DFT results

crystal & symmetry & system & theory & remark & result \\
\hline
AlB$_{2}$ & P6/mmm & phosphorus incorporated on the boron sublattice, site fraction 1/48 & PET-MAD-S 1.6 (machine-learned potential) & - & substitution energy 2.62 eV \\
TiFe$_{3}$Al$_{2}$ & P4/mmm & - & HISS & - & net spin moment 0.39 μB/atom \\
(111) La$_{6}$NiSn$_{2}$ surface & Fm$\bar{3}$m & thickness t = 17.6 Å & r2SCAN+rVV10 & - & surface energy σ 0.81 J/m^2 \\
MgCd$_{3}$S$_{3}$Se & Pm & neutral vacant cadmium site (site 1 of 3), 32-atom simulation cell & DFT (PBEsol) & doubtful & total spin moment m$_{s}$ of the cell 0.402 Bohr magnetons; max. atomic spin moment m$_{s}$ 0.104 Bohr magnetons \\
LaAl2Si2 & P-3m1 & neutral La vacancy, 45-atom cell & r2SCAN meta-GGA & - & mean outward NN displacement Δr around the defect -0.032 Å; largest displacement of a host atom 0.034 Å \\
MnPtRhPd$_{6}$ & Cm & - & MACE-MPA-0 (machine-learned potential) & not the ground state & transverse sound velocity v$_{t}$ of the polycrystalline aggregate 2.266 km s⁻¹; θ$_{D}$^el 305.8 K \\
ZrMo$_{2}$O$_{8}$ & C2/m & selenium incorporated on the oxygen sublattice (site 3 of 3), site fraction 1/48 & rVV10 & doubtful: the cell isn't fully relaxed & substitution energy 3.64 eV \\
CuAl$_{2}$O$_{4}$ & I4$_{1}$/amd & cadmium incorporated on the copper sublattice, site fraction 1/4 & PBEsol+D3(BJ) & - & average DOS within approximately ±0.4 eV of the Fermi level 0.383 states/eV per atom; spin polarisation in the vicinity of the Fermi level -72.55 %; total spin moment m$_{s}$ of the cell 3 Bohr magnetons; max. atomic spin moment m$_{s}$ 0.670 Bohr magnetons \\
Ba$_{2}$CuZn$_{7}$ & P$\bar{4}$m2 & - & PET-MAD-S 1.6 (machine-learned potential) & doubtful: it relaxed to a cell whose proportions differ from the given one's by over 8% & bulk modulus B 45 GPa \\
Sc$_{5}$GeS$_{5}$ & C2/m & - & r2SCAN meta-GGA & - & mass per unit volume 3.480 g/cc; average nearest-neighbour interatomic distance 2.597 Å; a 11.77 Å; b-axis length 5.259 Å; length of lattice vector c 7.435 Å; ∠(a, c) of the conventional cell 108.4 ° \\
CdHgZn$_{3}$Te$_{5}$ & Cm & neutral mercury self-interstitial, 30-atom simulation cell, with respect to the elemental phases & DFT-LDA & doubtful: it includes the strain energy of another functional's geometry & ΔE$_{f}$ 1.23 eV \\
(001) GdNbO$_{4}$ surface & I4$_{1}$/a & thickness t = 5.5 Å & DFT (PBEsol) & - & max. atomic spin moment m$_{s}$ 6.834 Bohr magnetons \\